With DFT (PBEsol), we obtain for Cu₂SiTe₃ [Cmc2₁] a bulk modulus B of 61 GPa. Calculations on Pt₅IrNb₂ [I4/mmm] with DFT (PBEsol) yield a bulk modulus B of 291 GPa. Calculations on ZrAgIn [F-43m] with DFT (PBEsol) yield a bulk modulus B of 103 GPa. Calculations on Ni3PtAl8 [Pm-3m] with BEEF-vdW yield a bulk modulus B of 114 GPa. Calculations on PbSr₃Se₄ [Pmmm] with DFT (PBEsol) yield a bulk modulus B of 47 GPa. With DFT-LDA, we obtain for InAlO3 [R3m] a bulk modulus B of 205 GPa. Calculations on Ga₂Y₂Se [R-3m] with DFT (PBEsol) yield a bulk modulus B of 80 GPa. With HSE06+D3(BJ), we obtain for Bi₂MgF₁₂ [P-1] a bulk modulus B of 19 GPa. Calculations on ZrCa₆Se₈ [Fm-3m] with DFT (PBEsol) yield a bulk modulus B of 46 GPa. Calculations on InLa₇ [Fm-3m] with hybrid DFT (HSE06) yield a bulk modulus B of 28 GPa. With DFT (PBEsol), we obtain for Zn₃MgO₄ [P-43m] a bulk modulus B of 139 GPa. Calculations on AlCuCoNb [F-43m] with DFT-LDA yield a bulk modulus B of 208 GPa. With DFT (PBEsol), we obtain for NbTiSi₄ [P-1] a bulk modulus B of 154 GPa. Calculations on MoWNb₂C₄ [P3m1] with PET-OMat-S (machine-learned potential) yield a bulk modulus B of 311 GPa. With DFT (PBEsol), we obtain for BiNiLa [F-43m] a bulk modulus B of 81 GPa. With DFT (PBEsol), we obtain for Cd₂Li₂PSb [R3m] a bulk modulus B of 50 GPa. With optB88-vdW, we obtain for AgLa₅ [P4/mmm] a bulk modulus B of 32 GPa. Calculations on La2Au3Cu [Pmm2] with DFT (PBEsol) yield a bulk modulus B of 87 GPa. Calculations on Al2Sn2Se3S [Fmm2] with DFT (PBEsol) yield a bulk modulus B of 40 GPa. Calculations on WTa₂HfC₄ [Pmm2] with DFT (PBEsol) yield a bulk modulus B of 330 GPa. Calculations on Ga₂ZnPd₄Sc [P4/mmm] with DFT (PBEsol) yield a bulk modulus B of 155 GPa. Calculations on CaNiAgSi2 [I-4m2] with HSE12s yield a bulk modulus B of 97 GPa. Calculations on Zn₂HgCd₃Te₆ [P3m1] with Stillinger-Weber (force field) yield a bulk modulus B of 47 GPa. With DFT (PBEsol), we obtain for In₄PBi₂Sb [P-4m2] a bulk modulus B of 43 GPa.